Zr3Ta6C8 (space group P-31m), (11-22) surface by r2SCAN (remark: on (11−22), N next to Zr, H to C and Zr) -> NH<sub>3</sub> dissociation barrier starting from the gas-phase molecule at the r2SCAN level 0.04 eV, E<sub>a</sub>(NH<sub>3</sub>* dissociation, r2SCAN) 1.12 eV, energy of the NH<sub>3</sub> dissociation transition state with the r2SCAN functional 0.04 eV
Cs<sub>2</sub>MgI<sub>2</sub>Cl<sub>2</sub> (space group #139) by r²SCAN+rVV10 -> volume 36.1 Å³ per atom
Bi<sub>6</sub>MoO<sub>9</sub>Cl<sub>6</sub> (space group #12), gap: HSE06, wavelength: 589, thickness: 500 by r²SCAN with spin-orbit coupling, by independent particles and with the shift to HSE06's gap, where absorption reaches 1 per μm (remark: by direct transitions alone, 0.49 eV above the indirect gap) -> threshold energy hν for an absorption coefficient of 1 per μm including the spin-orbit interaction 3.63 eV
PaPdGa<sub>5</sub> (001) (space group #123), sites: 2 by RPA, on RPBE's structures -> CO adsorption energy (RPA) -0.69 eV